First-principles data

Within PBEsol, rhombohedral Sn4Cu2Pd in R-3m, No. 166 (remark: without LO-TO splitting) is found to have a highest-frequency Γ mode without LO–TO splitting of 198 1/cm.
monoclinic La4Se3OAt4 in Cm, No. 8 was studied in HSE06+D3(BJ) (remark: without LO-TO splitting), where its highest-frequency Γ mode without LO–TO splitting equals 394 1/cm.
tetragonal CoZn2MnSe4 in P-42m, No. 111 (+1.5% uniaxial strain along [001]) was studied in HSE03 (remark: without LO-TO splitting), where its highest-frequency Γ mode without LO–TO splitting equals 257 1/cm.
Within PET-MAD-S 1.6+D3(BJ) (machine-learned potential), 1T-HfSe2 in P-3m1 (+1.6% uniaxial strain along [1-100], other dimensions held) (remark: without LO-TO splitting) is found to have a highest-frequency Γ mode without LO–TO splitting of 226 1/cm.